Simulation summary

r²SCAN+D3(BJ) run on rhombohedral ordered In0.5Ga0.5Se [R3m, no. 160] finished: lattice constant a = 3.880 Å, lattice constant c = 24.75 Å, density = 5.287 g/cm³, mean distance to the nearest neighbour = 2.554 Å, shortest distance from Se to its first shell of neighbours = 2.496 Å, longest distance from Se to its first shell of neighbours = 2.612 Å
GGA-PBEsol run on orthorhombic TiHfMgO5 [Amm2, no. 38] finished: lattice constant a = 10.18 Å, lattice constant b = 3.856 Å, lattice constant c = 9.995 Å, density = 5.596 g/cm³, mean distance to the nearest neighbour = 1.953 Å, shortest distance from Ti to its first shell of neighbours = 1.800 Å
PBE+D3(BJ) run on trigonal PtSn2S5Se [P3m1, no. 156], under uniaxial strain of +1% in the [0001] direction finished: lattice constant a = 3.656 Å, lattice constant c = 16.59 Å, density = 5.810 g/cm³, mean distance to the nearest neighbour = 2.535 Å, shortest distance from Sn to its first shell of neighbours = 2.577 Å, longest distance from Sn to its first shell of neighbours = 2.675 Å
GGA-PBEsol run on NiAs-type chromium monotelluride [P63/mmc, no. 194], magnetic moments reversed on every other (0001) plane finished: lattice constant a = 4.051 Å, lattice constant c = 5.872 Å, density = 7.148 g/cm³, mean distance to the nearest neighbour = 2.761 Å [measured: CrTe (NiAs type, P63/mmc): a = 3.978, c = 6.228 Å (298 K)]
r²SCAN run on rhombohedral TaSiC2 [R3m, no. 160], under uniaxial strain of -2.4% in the [1-100] direction finished: lattice constant a = 3.151 Å, lattice constant c = 16.67 Å, density = 7.981 g/cm³, mean distance to the nearest neighbour = 1.944 Å, shortest distance from Ta to its first shell of neighbours = 2.037 Å, longest distance from Ta to its first shell of neighbours = 2.179 Å
rev-vdW-DF2 run on trigonal AlB5N3P3 [P3m1, no. 156] finished: lattice constant a = 3.013 Å, lattice constant c = 20.21 Å, density = 2.257 g/cm³, mean distance to the nearest neighbour = 1.741 Å
GGA-PBEsol run on monoclinic ScGa3O6 [Cm, no. 8], ε_biax = -3.6% in the (001) plane finished: lattice constant a = 12.09 Å, lattice constant b = 2.997 Å, lattice constant c = 6.049 Å, density = 5.453 g/cm³, mean distance to the nearest neighbour = 1.868 Å, shortest distance from Ga to its first shell of neighbours = 1.832 Å
GGA-PBE run on orthorhombic Al5Cu5Ni2Zr [Imm2, no. 44] finished: lattice constant a = 4.885 Å, lattice constant b = 8.440 Å, lattice constant c = 8.640 Å
GGA-PBEsol run on CuAu-ordered In0.5Ga0.5P finished: lattice constant a = 3.989 Å, lattice constant c = 5.691 Å, density = 4.521 g/cm³, mean distance to the nearest neighbour = 2.417 Å
GGA-PBEsol run on InGa4AlAs6 [P3m1], -1.5% uniaxial strain along [0001] finished: lattice constant a = 4.051 Å, lattice constant c = 19.74 Å, density = 5.152 g/cm³, mean distance to the nearest neighbour = 2.453 Å, shortest distance from As to its first shell of neighbours = 2.432 Å, longest distance from As to its first shell of neighbours = 2.605 Å
GGA-PBE run on rhombohedral Zn3Mg2S4Se [R3m, no. 160], under uniaxial strain of +4.5% in the [11-20] direction finished: lattice constant a = 3.946 Å, lattice constant c = 48.24 Å, density = 3.359 g/cm³, mean distance to the nearest neighbour = 2.400 Å, shortest distance from S to its first shell of neighbours = 2.357 Å, longest distance from S to its first shell of neighbours = 2.470 Å
LDA run on InGa2AlAs4 [Cm], -0.75% uniaxial strain along [001] finished: lattice constant a = 13.44 Å, lattice constant b = 4.057 Å, lattice constant c = 6.966 Å, density = 5.161 g/cm³, mean distance to the nearest neighbour = 2.446 Å, shortest distance from As to its first shell of neighbours = 2.403 Å